Ag$_{12}$InAu$_3$ (space group #229) by PET-OMat-S (machine-learned potential) → bulk modulus 97 GPa
Pt$_4$S$_3$Se$_5$ (space group #6), 2D form, thickness 1 layer by LDA (remark: doubtful) → electron affinity 4.57 eV